crystal & symmetry & theory & mean atomic volume [Å3/atom] \\
\hline
F₃Ni₂P₃Ti₂ & R3, no. 146 & DFT (PBE) & 17.5 \\